First-principles data

At the DFT-HSE06 level, chalcopyrite ZnSiSb2 shows a magnetic moment per atom of 0.00 μB per atom.
At the r2SCAN+rVV10 level, B2CN2 [Pm] shows a magnetic moment per atom of 0.00 μB per atom.
According to DFT-HSE06, Mn2Be3Ge [P63/mmc, No. 194] has a calculated band-gap energy of 0.00 eV.
According to DFT-PBEsol, BiZnF6 [R-3, No. 148] has a theoretical density of 4.75 g/cm³ and a total DOS at the Fermi energy of 0.20 per eV per atom.
According to r2SCAN+U (U by linear response), K3Cr4F12 [R-3, No. 148] (element: Cr) has a r2SCAN+U band gap (on-site term only, from r2SCAN linear response) of 3.40 eV.
At the DFT-r2SCAN level, Cr3OsB2 [Cm, No. 8] shows a G of 170 GPa and a tensile modulus of 401 GPa.
At the DFT-HSE06 level, KAuO2 (potassium aurate) [Immm, No. 71] shows a calculated direct band gap of 3.74 eV.
According to r2SCAN+U, SrCrSi2O6 [P4/m] has a calculated direct band gap of 2.82 eV.